Simulation summary

Calculations on Si<sub>4</sub>GeCSn<sub>2</sub> (space group Pm) with PBEsol (remark: doubtful: the cell and its end members may not have kept one structure) yield a ΔH<sub>mix</sub> relative to Si<sub>2</sub>GeSn (P2/m) and Si<sub>2</sub>CSn (P2/m) of 72.05 meV/atom.